Simulation summary

[LDA] ordered Hf0.75Zr0.25O2 (Pmm2), under uniaxial strain of +1% in the [001] direction, other dimensions fixed: strain-induced change in total energy = 1.092 meV atom⁻¹, uniaxial stress (tension positive) = 3.601 GPa
[SevenNet-0 (machine-learned potential)] ordered In0.5Al0.5N (P3m1), -1.5% equibiaxial strain in (0001): strain-induced change in total energy = 6.309 meV atom⁻¹, mean in-plane stress (negative in compression) = -5.182 GPa
[GFN1-xTB (tight binding)] ordered Ga0.75Al0.25P (R3m), -1.2% equibiaxial strain in (0001): strain-induced change in total energy = 3.130 meV atom⁻¹, mean in-plane stress (negative in compression) = -1.919 GPa
[CHGNet 0.3.0 (machine-learned potential)] ordered Zr0.5Ti0.5Si (Pmc2_1), -2% uniaxial deformation along [100]: strain-induced change in total energy = 1.534 meV atom⁻¹, uniaxial stress (tension positive) = -1.619 GPa
[PET-OMat-S+D3(BJ) (machine-learned potential)] IrCuF8 (Imm2), -2.25% uniaxial strain along [100], other dimensions held: strain-induced change in total energy = 2.473 meV atom⁻¹, uniaxial stress (tension positive) = -2.698 GPa
[PET-MAD-S 1.6 (machine-learned potential)] ZrWO5 (Pm), -4.5% biaxial strain in the (100) plane: strain-induced change in total energy = 40.93 meV atom⁻¹, mean in-plane stress (negative in compression) = -10.37 GPa
[PBEsol] ordered NiGe0.5Si0.5 (Pmc2_1), (010) biaxial strain, ε_∥ = +3%, ε_⊥ = 0 (remark: doubtful): strain-induced change in total energy = 25.68 meV atom⁻¹
[PET-OMat-S (machine-learned potential)] tantalum disulphide (TaS2), atomically thin sheet, strained +1.5% along both in-plane axes: strain-induced change in total energy = 5.025 meV atom⁻¹, average in-plane stress σ_2D (+ tensile, − compressive) = 1.546 N/m
[PET-OMAD-S (machine-learned potential)] argutite (germanium(IV) oxide), -2.4% uniaxial deformation along [001]: strain-induced change in total energy = 7.340 meV atom⁻¹, uniaxial stress (tension positive) = -10.51 GPa
[PET-OMAD-S (machine-learned potential)] α-berlinite (aluminium orthophosphate), +2.4% shear deformation between [1-100] and [11-20]: strain-induced change in total energy = 0.583 meV atom⁻¹, τ_shear = 0.615 GPa
[MACE-MPA-0+D3(BJ) (machine-learned potential)] MgCd2ZnO4 (P3m1), -4.5% biaxial strain in the (0001) plane: strain-induced change in total energy = 26.62 meV atom⁻¹, mean in-plane stress (negative in compression) = -7.159 GPa
[PET-MAD-S 1.6 (machine-learned potential)] stannic sulfide (SnS2), atomically thin sheet, strained +1.5% along both in-plane axes: strain-induced change in total energy = 5.280 meV atom⁻¹, average in-plane stress σ_2D (+ tensile, − compressive) = 1.407 N/m
[SevenNet-l3i5 (machine-learned potential)] YScFe4 (F-43m), -1% equibiaxial strain in (001): strain-induced change in total energy = 1.276 meV atom⁻¹, mean in-plane stress (negative in compression) = -1.366 GPa
[PBEsol] Sc2TaVO8 (I-4), +1.5% biaxial strain in the (001) plane: strain-induced change in total energy = 5.693 meV atom⁻¹, mean in-plane stress (negative in compression) = 5.599 GPa
[PET-OMAD-S (machine-learned potential)] ordered Sn0.2Ge0.1Si0.7 (R3m), -3% equibiaxial strain in (0001): strain-induced change in total energy = 19.53 meV atom⁻¹, mean in-plane stress (negative in compression) = -4.711 GPa
[CHGNet 0.3.0 (machine-learned potential)] HfMoN2 (P-6m2), +0.5% equibiaxial strain in (11-20): strain-induced change in total energy = 0.300 meV atom⁻¹, mean in-plane stress (negative in compression) = 1.021 GPa
[r²SCAN] hafnium trisulphide (HfS3), atomically thin sheet, strained +2.4% along both in-plane axes (remark: doubtful): strain-induced change in total energy = 10.58 meV atom⁻¹
[PBE] Sn3Ge5 (Pm), +3% shear strain between [100] and [010]: strain-induced change in total energy = 2.358 meV atom⁻¹, τ_shear = 0.925 GPa
[MACE-MPA-0 (machine-learned potential)] ordered Ge0.5Si0.5O2 (C222_1), +3% equibiaxial strain in (001): strain-induced change in total energy = 5.124 meV atom⁻¹, mean in-plane stress (negative in compression) = 1.734 GPa
[WC] MoS2, sheet, +1.5% uniaxial strain in its plane, at right angles to a shortest lattice vector: strain-induced change in total energy = 2.551 meV atom⁻¹, σ_2D (uniaxial, tensile positive) = 1.895 N/m
[PET-OMat-S (machine-learned potential)] ordered Ge0.2Si0.8C (Cm), +3% equibiaxial strain in (100): strain-induced change in total energy = 20.54 meV atom⁻¹, mean in-plane stress (negative in compression) = 9.690 GPa
[PBEsol] ordered In0.4Ga0.4Al0.2As (Imm2), +3.6% equibiaxial strain in (001): strain-induced change in total energy = 16.91 meV atom⁻¹, mean in-plane stress (negative in compression) = 2.915 GPa
[MACE-MPA-0 (machine-learned potential)] Lu2CoIn3 (P63/mmc), +1.2% uniaxial strain along [0001]: strain-induced change in total energy = 1.220 meV atom⁻¹, uniaxial stress (tension positive) = 1.510 GPa
[PBE] ordered CoGe0.25Si0.75 (R3), +2% uniaxial deformation along [1-100]: strain-induced change in total energy = 3.477 meV atom⁻¹, uniaxial stress (tension positive) = 4.975 GPa
[PET-MAD-S 1.6 (machine-learned potential)] ε-cobalt monosilicide, +3% equibiaxial strain in (001): strain-induced change in total energy = 22.16 meV atom⁻¹, mean in-plane stress (negative in compression) = 10.64 GPa
[r2SCAN+rVV10] magnesium cobaltite (MgCo2O4) (Pmmn), -2.4% equibiaxial strain in (100): strain-induced change in total energy = 13.72 meV atom⁻¹, mean in-plane stress (negative in compression) = -10.06 GPa
[r2SCAN+rVV10] ordered AlP0.5Sb0.5 (R3m), -2% equibiaxial strain in (0001): strain-induced change in total energy = 9.776 meV atom⁻¹, mean in-plane stress (negative in compression) = -3.250 GPa
[vdW-DF-cx] In5N2P3 (Imm2), -0.75% uniaxial deformation along [100]: strain-induced change in total energy = 0.360 meV atom⁻¹, uniaxial stress (tension positive) = -0.727 GPa
[PET-OMAD-S (machine-learned potential)] Zr2MoRu3Si3 (Amm2), +0.75% equibiaxial strain in (001): strain-induced change in total energy = 1.548 meV atom⁻¹, mean in-plane stress (negative in compression) = 2.297 GPa
[SevenNet-0 (machine-learned potential)] Ga4AlAs5 (Imm2), -1.5% uniaxial strain along [100]: strain-induced change in total energy = 1.268 meV atom⁻¹, uniaxial stress (tension positive) = -1.146 GPa
[PBE] SnGe5 (C2/m), -0.5% equibiaxial strain in (001): strain-induced change in total energy = 0.585 meV atom⁻¹, mean in-plane stress (negative in compression) = -0.510 GPa
[PBE] Hf3Zr3N4O6 (Cm), +3% uniaxial strain along [010]: strain-induced change in total energy = 8.429 meV atom⁻¹, uniaxial stress (tension positive) = 6.452 GPa